{"formula": "clean Si(001)-(2×1) surface", "case": "band of the Si-Si stretch of SiH2 bonded to Cl and Si (mixed with the motion of the slab's own bonds; one mode per cell) at the reacting site after the step SiH3Cl(g) → SiH2Cl* + H* (at the two atoms of one dimer (bare Si and bare Si)), computational cell 2.4 nm² in area", "xc": "DFT (PBEsol)", "remark": "not checked against measurements; the product may have lower forms", "integrated IR absorption intensity per cell, polarised along the surface normal [km/mol]": 0.1}
{"formula": "α-cristobalite SiO2(101) slab bearing 4.9 NH2 per square nanometer of surface", "case": "band of the C-C stretch of CH3 bonded to C (mixed with the N-C stretch of CH3 bonded to N; 2 modes per cell) at the reacting site after the step N-H* + Hf(NEtMe)4 → N-Hf(NEtMe)3* + HNEtMe, computational cell 1.6 nm² in area", "xc": "DFT (PBEsol)", "remark": "not checked against measurements; one of several forms of this termination; the product may have lower forms", "integrated IR absorption intensity per cell, polarised along the surface normal [km/mol]": 36}